crystal & space group & theory & remark & energy of mixing ΔE$_{mix}$ (reference states: CoNiAs and PdNiAs, both in space group P$\bar{6}$2m) [meV atom⁻¹] \\
\hline
As$_3$Co$_2$Ni$_3$Pd & No. 38 & HSE12s & doubtful: the cells may be in different spin or electronic states, so their differences needn't come from the stated change & -4.289 \\